First-principles data

Q: What does rev-vdW-DF2 give for outward diffusion of F at the Sc-terminated ScSi(010) surface (axes c < a < b, 1.7 F atoms/nm², from its most stable site 2.15 to 4.3 Å deep to that up to 2.15 Å deep) (remark: not checked against measurements)?
A: The zero-point-exclusive overall barrier height is 1.73 eV, the zero-point energy correction to the barrier is -0.02 eV and the pre-exponential factor at 300 °C is 6.6e+12 s⁻¹.

Task: estimate the harmonic transition-state theory on optB88-vdW//rev-vdW-DF2 result for the elementary step CHCHCCH(O)CH₂CH₂CC* + O* → CCHCCH(O)CH₂CH₂CC* + OH* on Ir(100) (remark: the same calculation in rev-vdW-DF2 missed its lab check on barriers).
Answer: log10 of the forward rate coefficient in s⁻¹ per surface site at 200 °C, for unit coverages of the reactants 4.6, log10 of the forward rate coefficient in s⁻¹ per surface site at 300 °C, for unit coverages of the reactants 6.1, log10 of the forward rate coefficient in s⁻¹ per surface site at 400 °C, for unit coverages of the reactants 7.2 and 300 °C reverse rate constant per site at unit coverages, log10(k/s⁻¹) 9.0

Task: estimate the DFT-HSE06 result for a N–N defect pair (N_O–N_O) in MgO (lowest-energy configuration for each charge state) (remark: not checked against measurements).
Answer: relaxation volume for q = +3, EF at the VBM 22.2 Å³ and defect relaxation volume in charge state +3 at EF = E_CBM 53.2 Å³

Q: What does r2SCAN+rVV10 give for a vacancy on the O sublattice at the 180° ferroelectric domain wall on (010) in polar orthorhombic (Pca2₁) HfO₂ (with the tetragonal pattern reversed and the polar layers in register, which is locally Pbca, at -2% biaxial strain across the polar axis, charge 0, defect at (0.25, 0.75, 0.25) of the non-polar parent's cell, 3-fold O site, one defect per 52 Å² of wall) (remark: not checked against measurements)?
A: The Eb to the domain wall (positive if attractive) is 0.017 eV and the abs(ΔE) between the two domains is 0.000 eV.

Task: estimate the harmonic transition-state theory on optB88-vdW//rev-vdW-DF2 result for the reaction H2O* → OH* + H* on Si-terminated tetragonal WSi2(112) precovered with 14.5 O per nm² (1.24 nm² cell) (remark: the same calculation in rev-vdW-DF2 missed its lab check on clean surfaces' barriers; the layer has a lower arrangement that the search missed; the surface itself rearranges; the layer rearranges into a higher form than its reference, and a lower one may exist; may include a further rebuilding of the surface; any barrier to entering the layer is left out; only an estimate, as no saddle converged).
Answer: log10 of the reactive sticking probability at 300 °C, assuming no blocking by the layer -5.1

Q: What does rev-vdW-DF2 give for SiH₃CH₃* → CH₃* + SiH₃* on the (100) face of CoSi, Co/Si-terminated, with 1.9 Cp nm⁻² preadsorbed (simulation cell of 1.56 nm² in the surface plane)?
A: The length of the breaking C-Si bond in the transition state is 2.41 Å, the ν‡ (magnitude of the imaginary frequency, fixed slab) is 423 cm⁻¹, the total net Bader charge of the adsorbed species in the TS geometry is -0.11 e and the ΔZPE‡ (forward) is -0.04 eV.

Q: What does r2SCAN+rVV10 give for the band of the rock of CH3 bonded to Si (4 modes per cell) at the reacting site after the step O-H* + SiMe2(NMe2)2 → O-SiMe2(NMe2)* + HNMe2 on hydroxylated α-Al₂O₃(0001) surface with 15.3 bridging OH groups per nm² (lateral cell size 1.4 nm²) (remark: such values missed their lab check in r2SCAN+rVV10; the product may have lower forms)?
A: The ν̃_harm of the band's lowest-wavenumber component is 744 cm⁻¹, the highest harmonic frequency in the band is 834 cm⁻¹, the harmonic wavenumber for polarization perpendicular to the surface is 812 cm⁻¹ and the IR frequency in the harmonic approximation, with the E-field along the surface is 802 cm⁻¹.

Q: What does LAK on r2SCAN geometries give for an O atom (bonded to 1 In, 1 Ga and 2 Zn; 3.26 Å from the defect) at interstitial H (charge +1; as a hydroxyl; nearest metals Ga at 2.3 Å, In at 2.5 Å, Ga at 2.8 Å, In at 2.9 Å and Zn at 3.0 Å) in amorphous In-Ga-Zn oxide (In:Ga:Zn = 5:1:3) (remark: such values missed their lab check; a learned potential made the glass; includes a lasting rearrangement of the glass)?
A: The C_Q (e²qQ/h) of ¹⁷O is -2.45 MHz.

Task: estimate the DFT-r2SCAN result for an O atom (bonded to 1 In, 1 Ga and 2 Zn; 2.91 Å from the defect) at interstitial H (charge -1; as a hydroxyl; nearest metals Ga at 2.4 Å, Ga at 2.5 Å, In at 2.6 Å, In at 2.7 Å and Zn at 3.2 Å) in amorphous mixed oxide of indium, gallium and zinc in the atomic proportions 3:1:2 (remark: not checked against measurements; a learned potential made the glass; it may ionize in a larger cell; metals trap two of the electrons, and in HSE06 such forms are almost never as stable as charge +1; without the cell's charged background, about 0.2 eV higher per unit of positive charge; with the core hole its sign may differ).
Answer: initial-state contribution to the O 1s binding energy shift from the average over O atoms in the defect-free film 0.41 eV and initial-state O 1s core-level binding energy shift relative to the same atom in the defect-free structure -0.25 eV

Q: What does HSE06 on r2SCAN geometries give for an In atom (bonded to 6 O; 3.58 Å from the defect) at an O vacancy (charge 0; the missing O was bonded to 3 In; nearest metals In at 1.8 Å, In at 1.9 Å, In at 2.2 Å, Zn at 3.4 Å and Zn at 3.5 Å) in amorphous indium-zinc oxide (5:1 In:Zn) (remark: such values missed their lab check, which had only other elements; a learned potential made the glass; it may ionize in a larger cell; includes a lasting rearrangement of the glass)?
A: The nuclear quadrupole interaction constant C_Q(¹¹⁵In) is -283 MHz.

Task: estimate the harmonic transition-state theory on r2SCAN+rVV10//rev-vdW-DF2 result for the reaction Ru(EtCp)2* → Ru(cyclo[C(CHCH3)CHCHCHCH])(EtCp)* + H* on Al-terminated RuAl(100) precovered with 22.3 Ru per nm² (simulation cell of 1.61 nm² in the surface plane) (remark: the same calculation in rev-vdW-DF2 missed its lab check on clean surfaces' barriers; may include the slab's own magnetism; the search may have missed a lower arrangement of the layer; may be too fast, as any rise to the separated fragments isn't counted).
Answer: log10 of the reactive sticking probability at 300 °C 0.0

Q: What does LAK on r2SCAN geometries give for In-site-doped InAs (F-43m) with 5.6×10²⁰ Zr atoms per cm³ (3.12% of that sublattice) (periodic array of neutral dopants, at the undoped r2SCAN+rVV10 lattice, site symmetry 222, no spin-orbit coupling) (remark: the same calculation in HSE06 missed its lab check; another form is close in energy, and other methods may prefer it; dopant states pin the Fermi level, so the carrier count is an estimate)?
A: The calculated change in Eg with doping (host-like valence edge to host-like conduction edge) is 0.173 eV.

Task: estimate the RPBE//r2SCAN+rVV10 result for the reaction OH(surface) + HF(g) → F(surface) + H2O(g) on tetragonal SrTiO₃(001), SrO-ended, hydroxylated and restructured, bearing OH bridged between two Sr as well as lattice OH, with 0.8 OH nm⁻² replaced by F (lateral cell area of 1.21 nm²) (remark: not checked against measurements).
Answer: coverage-averaged reaction energy, 0 → this coverage -0.82 eV

Task: estimate the LAK on r2SCAN geometries result for lead-doped 4H-SiC (P6_3mc) containing 3.0×10²¹ cm⁻³ of substitutional Pb_C (6.25% of that sublattice) (uncharged dopants in a regular array, each on a hexagonal site next to 4 silicon atoms, r2SCAN lattice as before doping, 3m symmetry at the dopant, SOC ignored) (remark: not checked against measurements; the structure may be peculiar to so small a cell; another form is close in energy, and other methods may prefer it; the doped cell is a semimetal).
Answer: calculated mean energy of the third-lowest impurity band in the gap (above the valence band edge) 2.25 eV, calculated bottom of the third-lowest impurity band in the gap (above the valence band edge) 1.68 eV, calculated top of the third-lowest impurity band in the gap (above the valence band edge) 3.25 eV, filling of the third-lowest impurity band in the gap 81 %, share on Pb of the third-lowest impurity band in the gap 32 % and share on Pb's neighbors of the third-lowest impurity band in the gap 25 %

Q: What does LAK on r2SCAN geometries give for an In atom (bonded to 6 O; 3.91 Å from the defect) at an O vacancy holding one H (charge -1; as H on metal; the missing O was bonded to 2 In, 1 Ga and 1 Zn; nearest metals In at 1.7 Å, Ga at 1.8 Å, Zn at 2.3 Å, In at 2.5 Å and Zn at 3.8 Å) in amorphous mixed oxide of indium, gallium and zinc in the atomic proportions 4:1:1 (remark: such values missed their lab check, which had only other elements; a learned potential made the glass; metals trap two of the electrons, and in HSE06 such forms are almost never as stable as charge +1)?
A: The nuclear quadrupole interaction constant C_Q(¹¹⁵In) is -90 MHz.

Task: estimate the r2SCAN+rVV10//rev-vdW-DF2 result for the reaction Ni(CO)4* → Ni(CO)3* + CO* on Ni-terminated δ-Ni2Si(100) (axes b < a < c) precovered with 2.9 N(CH3)2 per nm² (simulation cell of 1.05 nm² in the surface plane) (remark: the same calculation in rev-vdW-DF2 missed its lab check on clean surfaces' barriers; may include the slab's own magnetism; the layer rearranges into a higher form than its reference, and a lower one may exist; the saddle is mainly another motion than the bond's breaking).
Answer: transition-state level on the energy profile, with the gas-phase reactant as zero -2.10 eV